Calculated properties

Q: What does GGA-PBEsol give for In2PSb (R3m)?
A: The volume is 29.9 A^3/atom.

Task: estimate the GGA-PBEsol result for Ca2Cu (Pnma) (+3.6% uniaxial strain along [100], other dimensions held) (remark: doubtful).
Answer: σ_uniaxial (tensile > 0) 1.268 GPa

Task: estimate the PET-OMat-S (machine-learned potential) result for NiPdSi2 (P21).
Answer: E_f -0.34 eV atom⁻¹

Q: What does DFT-LDA give for Ag5NiSn2 (Pmm2) (+1% uniaxial strain along [100])?
A: The DOS within ~0.2 eV of EF is 0.340 states/eV per atom and the σ_uniaxial (tensile > 0) is 1.137 GPa.

Task: estimate the CHGNet 0.3.0 (machine-learned potential) result for WTiO4 (Cmmm) (remark: doubtful: it relaxed to a cell whose proportions differ from the given one's by over 8%).
Answer: volume 11.5 A^3/atom

Task: estimate the HSE result for Cd2SeTe (P3m1) (-1.5% biaxial strain parallel to (0001)).
Answer: calculated direct gap Eg,dir 0.998 eV

Task: estimate the MACE-MPA-0 (machine-learned potential) result for V3O4 (Fd-3m) (+2.4% biaxial strain parallel to (001)).
Answer: volume 11.7 A^3/atom

Task: estimate the MACE-MPA-0 (machine-learned potential) result for ScIn2B3N6 (P31m).
Answer: volume 10.3 A^3/atom

Task: estimate the SevenNet-0+D3(BJ) (machine-learned potential) result for Y2ScGaN4 (R-3m).
Answer: volume 12.4 A^3/atom

Q: What does GGA-PBEsol give for ZrNbC2 (P4/mmm) (lattice fixed to that of TiNbC2)?
A: The DOS within ~0.2 eV of EF is 0.287 states/eV per atom and the mean Fermi velocity ⟨vF⟩ is 7.025 10⁵ m/s.

Q: What does PBE+D3(BJ) give for WMo3S8 (Pmm2) (-2.4% biaxial strain parallel to (010)) (remark: doubtful)?
A: The average electron effective mass is 0.67 m0.

Q: What does DFT-LDA give for SnSi5 (C2/m) (+1.5% biaxial strain in the (100) plane)?
A: The volume is 22.3 A^3/atom.